With r2SCAN+U, we obtain for K2NiF5 (Pnma) a theoretical E_g (direct) of 1.71 eV. Calculations on Pb5Bi4SnGeTe13 (P1) with r2SCAN yield a theoretical E_g (direct) of 0.67 eV. With HSE06, we obtain for MgP2N4 (R-3) a theoretical E_g (direct) of 6.26 eV. With HSE06, we obtain for ordered In1.75Al0.25O3 (I41/acd) a theoretical E_g (direct) of 2.65 eV. Calculations on CuHgZnAlTe4 (I-4) with HSE06 yield a theoretical E_g (direct) of 1.52 eV. With HSE06, we obtain for ordered ZnSnSb1.5As0.5 (C2) a theoretical E_g (direct) of 0.47 eV. With HSE06, we obtain for Au3PS4 (I-42m) a theoretical E_g (direct) of 0.99 eV, a volumetric mass density of 7.36 g/cm3 and a ΔE vs. competing phases of 204 meV atom⁻¹. Calculations on Na2YScSeS3 (R3m) with HSE06 yield a theoretical E_g (direct) of 3.31 eV. Calculations on Cu3PdO4 (Cmmm) with r2SCAN+U yield a theoretical E_g (direct) of 1.17 eV. With HSEsol, we obtain for Na2Zn4W4SiO16F6 (C2/m) a theoretical E_g (direct) of 4.80 eV, a theoretical E_gap with SO coupling of 4.67 eV, a volumetric mass density of 6.47 g/cm3 and a ΔE vs. competing phases of 38 meV atom⁻¹. With HSE06, we obtain for K3AuO (potassium auride oxide) (Pm-3m) a theoretical E_g (direct) of 1.53 eV. With HSE06, we obtain for YAc3Be4O10 (P1) a theoretical E_g (direct) of 5.92 eV and a theoretical E_gap with SO coupling of 5.88 eV. Calculations on LuCu2InTe4 (I-4) with HSE06 yield a theoretical E_g (direct) of 1.64 eV. With HSE06, we obtain for Ni4Ta2O9 (P-3c1) a theoretical E_g (direct) of 4.72 eV and a theoretical E_gap with SO coupling of 4.59 eV. With HSE06, we obtain for LiAg3Sc4S8 (R-3m) a theoretical E_g (direct) of 2.64 eV. With HSE06, we obtain for KH (potassium hydride) (P63/mmc) a theoretical E_g (direct) of 4.42 eV.